## Ta3Nb2Fe in No. 65
DFT (PBEsol) results
bulk modulus: 207 GPa

## FePd5 in No. 65
MEAM (force field) results
bulk modulus: 181 GPa

## YScTe3 in P21/m
DFT (PBEsol) results
bulk modulus: 31 GPa

## Mg2HgZnS4 in No. 121
DFT (PBEsol) results
bulk modulus: 63 GPa

## Zn2Cd2S3Se in No. 25
PET-OMat-S (machine-learned potential) results
bulk modulus: 57 GPa

## Ca2Mg10Al3Ga in C2
PET-OMat-S (machine-learned potential) results
bulk modulus: 32 GPa

## CoPd5 in No. 65
DFT (PBEsol) results
bulk modulus: 205 GPa

## CdSnZn2Te4 in No. 82
PET-OMat-S (machine-learned potential) results
remark: doubtful: the cell is unstable against strain in DFT
bulk modulus: 34 GPa

## Fe16IrAu in C2/m
MACE-MPA-0 (machine-learned potential) results
bulk modulus: 186 GPa

## Ba8CuGa2 in No. 12
PET-OMat-S (machine-learned potential) results
bulk modulus: 13 GPa

## PtPdSi2 in Pmc21
PET-MAD-S 1.6 (machine-learned potential) results
bulk modulus: 160 GPa

## Sc3AuAl2 in No. 123
PET-OMat-S (machine-learned potential) results
bulk modulus: 81 GPa